First-principles data

Sr23CuW7ReO48 (P1) by r²SCAN with spin-orbit coupling → r2SCAN spin splitting at the valence band maximum 6 meV, linear spin-splitting coefficient at the valence band maximum (r2SCAN) 0.03 eV Å, proportion of Rashba-type spin texture at the VB edge calculated with r²SCAN 0.00 %, CBM split-off energy calculated with r²SCAN 0.48 eV, spin splitting at the bottom of the conduction band with the r2SCAN meta-GGA 0.000 meV
BiSc4IrSb4I30 (P1) by r²SCAN with spin-orbit coupling → r2SCAN spin splitting at the valence band maximum 21 meV, linear spin-splitting coefficient at the valence band maximum (r2SCAN) 0.14 eV Å, proportion of Rashba-type spin texture at the VB edge calculated with r²SCAN 24 %, single-axis spin fraction at the valence band edge in r²SCAN 92 %, r²SCAN-calculated overall uniaxial share of spin polarisation at the valence band edge 88 %
BaAl2Te4 (P2/m) by r²SCAN with spin-orbit coupling → r2SCAN spin splitting at the valence band maximum 0.000 meV, linear spin-splitting coefficient at the valence band maximum (r2SCAN) 0.00 eV Å, proportion of Rashba-type spin texture at the VB edge calculated with r²SCAN 0.00 %, spin splitting at the bottom of the conduction band with the r2SCAN meta-GGA 0.000 meV, linear-in-k spin-splitting parameter of the conduction band edge from r²SCAN 0.00 eV Å
BaLu2Hf4S12 (C2/m) by r²SCAN with spin-orbit coupling → r2SCAN spin splitting at the valence band maximum 0.000 meV, linear spin-splitting coefficient at the valence band maximum (r2SCAN) 0.00 eV Å, proportion of Rashba-type spin texture at the VB edge calculated with r²SCAN 0.00 %, spin splitting at the bottom of the conduction band with the r2SCAN meta-GGA 0.000 meV, linear-in-k spin-splitting parameter of the conduction band edge from r²SCAN 0.00 eV Å
Li6Cd2ZnSi3Se12 (Pmn21) by r²SCAN with spin-orbit coupling → r2SCAN spin splitting at the valence band maximum 0.000 meV, linear spin-splitting coefficient at the valence band maximum (r2SCAN) 0.13 eV Å, proportion of Rashba-type spin texture at the VB edge calculated with r²SCAN 13 %, single-axis spin fraction at the valence band edge in r²SCAN 83 %, r²SCAN-calculated overall uniaxial share of spin polarisation at the valence band edge 78 %